DFT results

1. bare rutile GeO2(110), reaction Ge* + NbF5(g) → [1 Nb in Ge's place, with 1 F adsorbed]* + GeF4(g) at a top Ge atom (originally bonded to 5 O), 1.43 nm² cell: ωB97M-V//r²SCAN+rVV10 (remark: not checked against measurements; sensitive to the slab's thickness) conversion energy ΔE_conv -0.42 eV
2. clean rutile SnO2(110) surface, reaction Sn* + TaF5(g) → [1 Ta in Sn's place, with 1 F adsorbed]* + SnF4(g) at a top Sn atom (originally bonded to 5 O), 1.29 nm² cell: HSE06-D3(BJ)//r²SCAN+rVV10 (remark: not checked against measurements; sensitive to the slab's thickness) conversion energy ΔE_conv 0.97 eV
3. amorphous SiO2 with 1.4 free OH per nm², reaction Si* + 2 AlCl3(g) → [2 Al in Si's place, with 2 Cl adsorbed]* + SiCl4(g) at a top Si atom (originally bonded to 4 O), 1.45 nm² cell: ωB97M-V//r²SCAN+rVV10 (remark: not checked against measurements; a state may be metastable; another Si also takes a fifth neighbour, which the equation doesn't show; one patch of a glass that a learned potential made; the site is in a strained three-membered ring; the surface is metastable, as it has a lower form) conversion energy ΔE_conv -2.42 eV
4. bare bixbyite Sc2O3(111) surface, reaction Sc* + WCl6(g) → [1 W in Sc's place, with 3 Cl adsorbed]* + ScCl3(g) at a top Sc atom (originally bonded to 5 O), 1.67 nm² cell: RPBE//r²SCAN+rVV10 (remark: not checked against measurements) conversion energy ΔE_conv -4.40 eV
5. (100)-oriented NiO with a clean surface, reaction Ni* + ZrCl4(g) → [1 Zr in Ni's place, with 2 Cl adsorbed]* + NiCl2(g) at a top Ni atom (originally bonded to 5 O), 1.38 nm² cell: RPBE//r²SCAN+rVV10 (remark: not checked against measurements) conversion energy ΔE_conv -0.84 eV